{"formula": "rhombohedral UBi2NaS6", "sg": "R3", "xc": "r2SCAN+rVV10", "Bader partial charge averaged over Na sites [e]": 0.86, "Bader partial charge averaged over Bi sites [e]": 1.42, "Bader partial charge averaged over U sites [e]": 2.18, "Bader partial charge averaged over S sites [e]": -0.98}
{"formula": "triclinic ZnGe12Si16P3", "sg": "P1", "xc": "DFT-r2SCAN", "Bader partial charge averaged over Zn sites [e]": 0.40, "Bader partial charge averaged over Ge sites [e]": -0.14, "Bader partial charge averaged over Si sites [e]": 0.25, "Bader partial charge averaged over P sites [e]": -0.90}
{"formula": "monoclinic Ru2MgSr3O9", "sg": "P2_1/c", "xc": "DFT-r2SCAN", "Bader partial charge averaged over Sr sites [e]": 1.64, "Bader partial charge averaged over Mg sites [e]": 1.77, "Bader partial charge averaged over Ru sites [e]": 2.11, "Bader partial charge averaged over O sites [e]": -1.21}
{"formula": "tetragonal Al2ZrGe", "sg": "I4/mmm", "xc": "DFT-r2SCAN", "Bader partial charge averaged over Zr sites [e]": 1.10, "Bader partial charge averaged over Al sites [e]": 0.03, "Bader partial charge averaged over Ge sites [e]": -1.17}
{"formula": "tetragonal BiPt5Mg", "sg": "P4/mmm", "xc": "DFT-r2SCAN", "Bader partial charge averaged over Mg sites [e]": 1.67, "Bader partial charge averaged over Pt sites [e]": -0.49, "Bader partial charge averaged over Bi sites [e]": 0.79}
{"formula": "monoclinic BaGeTe2", "sg": "C2/c", "xc": "r2SCAN+rVV10", "Bader partial charge averaged over Ba sites [e]": 1.40, "Bader partial charge averaged over Ge sites [e]": 0.45, "Bader partial charge averaged over Te sites [e]": -0.93}
{"formula": "tetragonal Pt6HfSb", "sg": "P4/mmm", "xc": "DFT-r2SCAN", "Bader partial charge averaged over Hf sites [e]": 2.02, "Bader partial charge averaged over Pt sites [e]": -0.49, "Bader partial charge averaged over Sb sites [e]": 0.92}
{"formula": "sillenite AlBi12O20", "xc": "DFT-r2SCAN", "Bader partial charge averaged over Bi sites [e]": 1.90, "Bader partial charge averaged over Al sites [e]": 2.54, "Bader partial charge averaged over O sites [e]": -1.27}
{"formula": "Ba2In7Ge", "sg": "P-4m2", "xc": "DFT-r2SCAN", "Bader partial charge averaged over Ba sites [e]": 1.29, "Bader partial charge averaged over In sites [e]": -0.27, "Bader partial charge averaged over Ge sites [e]": -0.65}
{"formula": "tetragonal strontium hexafluoroarsenate", "sg": "I-42d", "xc": "DFT-r2SCAN", "Bader partial charge averaged over Sr sites [e]": 1.78, "Bader partial charge averaged over As sites [e]": 3.27, "Bader partial charge averaged over F sites [e]": -0.69}
{"formula": "hexagonal Ni6LiSi6", "sg": "P6/mmm", "xc": "DFT-r2SCAN", "Bader partial charge averaged over Li sites [e]": 0.87, "Bader partial charge averaged over Ni sites [e]": -0.42, "Bader partial charge averaged over Si sites [e]": 0.28}
{"formula": "tetragonal Ni7VAs2", "sg": "I4/mmm", "xc": "DFT-r2SCAN", "Bader partial charge averaged over V sites [e]": 1.16, "Bader partial charge averaged over Ni sites [e]": -0.10, "Bader partial charge averaged over As sites [e]": -0.24}
{"formula": "C4H10Cl2CuN2O4", "sg": "C2/c", "xc": "r2SCAN+rVV10", "Bader partial charge averaged over N sites [e]": -1.33, "Bader partial charge averaged over H sites [e]": 0.40, "Bader partial charge averaged over Cu sites [e]": 1.15, "Bader partial charge averaged over C sites [e]": 0.94, "Bader partial charge averaged over O sites [e]": -1.24, "Bader partial charge averaged over Cl sites [e]": -0.64}
{"formula": "tetragonal ZrSr2F8", "sg": "I-42m", "xc": "DFT-r2SCAN", "Bader partial charge averaged over Sr sites [e]": 1.74, "Bader partial charge averaged over Zr sites [e]": 2.91, "Bader partial charge averaged over F sites [e]": -0.80}
{"formula": "Fr3Rb2AtO6", "sg": "C2/m", "xc": "DFT-r2SCAN", "Bader partial charge averaged over Fr sites [e]": 0.84, "Bader partial charge averaged over Rb sites [e]": 0.84, "Bader partial charge averaged over At sites [e]": 3.21, "Bader partial charge averaged over O sites [e]": -1.24}
{"formula": "Mg(HSeO3)2", "sg": "P21/c", "xc": "DFT-r2SCAN", "Bader partial charge averaged over Mg sites [e]": 1.78, "Bader partial charge averaged over H sites [e]": 0.65, "Bader partial charge averaged over Se sites [e]": 2.11, "Bader partial charge averaged over O sites [e]": -1.22}
{"formula": "triclinic Hg2CuKCl8", "sg": "P-1", "xc": "r2SCAN+rVV10", "Bader partial charge averaged over K sites [e]": 0.88, "Bader partial charge averaged over Cu sites [e]": 1.05, "Bader partial charge averaged over Hg sites [e]": 0.90, "Bader partial charge averaged over Cl sites [e]": -0.47}
{"formula": "rhombohedral Mo3S3I", "sg": "R-3", "xc": "DFT-r2SCAN", "Bader partial charge averaged over Mo sites [e]": 0.98, "Bader partial charge averaged over S sites [e]": -0.89, "Bader partial charge averaged over I sites [e]": -0.29}
{"formula": "monoclinic Gd2PbSi2S8", "sg": "Cc", "xc": "DFT-r2SCAN", "Bader partial charge averaged over Pb sites [e]": 1.18, "Bader partial charge averaged over Gd sites [e]": 1.99, "Bader partial charge averaged over Si sites [e]": 2.72, "Bader partial charge averaged over S sites [e]": -1.32}
{"formula": "tetragonal MgEuRb2Sb2", "sg": "P-4m2", "xc": "r2SCAN+rVV10", "Bader partial charge averaged over Rb sites [e]": 0.73, "Bader partial charge averaged over Eu sites [e]": 1.20, "Bader partial charge averaged over Mg sites [e]": 1.41, "Bader partial charge averaged over Sb sites [e]": -2.03}
{"formula": "monoclinic C18H14Cl2N2Pt", "sg": "C2/c", "xc": "r2SCAN+rVV10", "Bader partial charge averaged over N sites [e]": -1.25, "Bader partial charge averaged over H sites [e]": 0.09, "Bader partial charge averaged over Pt sites [e]": 0.69, "Bader partial charge averaged over C sites [e]": 0.09, "Bader partial charge averaged over Cl sites [e]": -0.53}
{"formula": "tetragonal Sn2Ag2Sr", "sg": "P4/nmm", "xc": "DFT-r2SCAN", "Bader partial charge averaged over Sr sites [e]": 1.43, "Bader partial charge averaged over Ag sites [e]": -0.54, "Bader partial charge averaged over Sn sites [e]": -0.17}
{"formula": "monoclinic CrScK2Se4", "sg": "P2/m", "xc": "r2SCAN+rVV10", "Bader partial charge averaged over K sites [e]": 0.78, "Bader partial charge averaged over Sc sites [e]": 1.82, "Bader partial charge averaged over Cr sites [e]": 1.31, "Bader partial charge averaged over Se sites [e]": -1.17}
{"formula": "hexagonal CuY3GeSe7", "sg": "P6_3", "xc": "DFT-r2SCAN", "Bader partial charge averaged over Y sites [e]": 1.98, "Bader partial charge averaged over Cu sites [e]": 0.27, "Bader partial charge averaged over Ge sites [e]": 1.03, "Bader partial charge averaged over Se sites [e]": -1.03}
{"formula": "rhombohedral SnTiSe2", "sg": "R-3m", "xc": "DFT-r2SCAN", "Bader partial charge averaged over Ti sites [e]": 1.64, "Bader partial charge averaged over Sn sites [e]": 0.34, "Bader partial charge averaged over Se sites [e]": -0.99}
{"formula": "tetragonal ZnHfGe", "sg": "I4/mmm", "xc": "DFT-r2SCAN", "Bader partial charge averaged over Hf sites [e]": 1.47, "Bader partial charge averaged over Zn sites [e]": -0.09, "Bader partial charge averaged over Ge sites [e]": -1.39}
{"formula": "tetragonal Zr2RaLiF11", "sg": "I4/m", "xc": "DFT-r2SCAN", "Bader partial charge averaged over Li sites [e]": 0.92, "Bader partial charge averaged over Ra sites [e]": 1.82, "Bader partial charge averaged over Zr sites [e]": 2.90, "Bader partial charge averaged over F sites [e]": -0.78}
{"formula": "monoclinic UTlTe2Cl", "sg": "P2_1/m", "xc": "r2SCAN+rVV10", "Bader partial charge averaged over Tl sites [e]": 0.58, "Bader partial charge averaged over U sites [e]": 1.89, "Bader partial charge averaged over Te sites [e]": -0.91, "Bader partial charge averaged over Cl sites [e]": -0.65}
{"formula": "Mg2Ru5SiB2", "sg": "P4/mbm", "xc": "DFT-r2SCAN", "Bader partial charge averaged over Mg sites [e]": 1.63, "Bader partial charge averaged over Ru sites [e]": -0.62, "Bader partial charge averaged over Si sites [e]": 0.48, "Bader partial charge averaged over B sites [e]": -0.31}
{"formula": "orthorhombic TlMg5Sc6", "sg": "Cmmm", "xc": "DFT-r2SCAN", "Bader partial charge averaged over Sc sites [e]": 1.02, "Bader partial charge averaged over Mg sites [e]": -0.71, "Bader partial charge averaged over Tl sites [e]": -2.57}
{"formula": "tetragonal Mn3MoTi2", "sg": "P4/mmm", "xc": "DFT-r2SCAN", "Bader partial charge averaged over Ti sites [e]": 1.19, "Bader partial charge averaged over Mo sites [e]": 0.07, "Bader partial charge averaged over Mn sites [e]": -0.82}
{"formula": "tetragonal Ru2FeW", "sg": "P4/mmm", "xc": "DFT-r2SCAN", "Bader partial charge averaged over W sites [e]": 0.78, "Bader partial charge averaged over Fe sites [e]": 0.32, "Bader partial charge averaged over Ru sites [e]": -0.55}